Simulation summary

1. Pd8In (space group I4/mmm): BEEF-vdW (remark: doubtful: it includes the strain energy of another functional's geometry) E_f -0.19 eV atom⁻¹
2. ordered MoSe₀.₅Te₁.₅ (space group P2/m), two-dimensional structure, 1-layer: r2SCAN+rVV10 me* 0.59 mₑ
3. Ir₂Si (space group Pnma), substitutional tin impurity at the silicon site, site fraction 1/8: PET-OMAD-S (machine-learned potential) substitution energy E_sub 2.19 eV
4. HfPdNiAl (space group P6̄m2), neutral nickel on the hafnium site (14-fold site), supercell of 32 atoms: HSE06 hybrid DFT electronic density of states near the Fermi level (within about 0.4 eV) 0.430 states/eV per atom